Calculated properties

| Crystal | Symmetry | Functional | Shear modulus [GPa] | Elastic modulus [GPa] |
|---|---|---|---|---|
| NbON | I4₁md | DFT-r2SCAN | 62 | 169 |
| Hf₆BeSb₂ | P6̄2m | DFT-PBEsol | 79 | 196 |
| Ag₇NiSb₈S₈ | P1 | r²SCAN+rVV10 | 10 | 27 |
| Zr₅Ga₃C | P6₃/mcm | DFT-r2SCAN | 75 | 187 |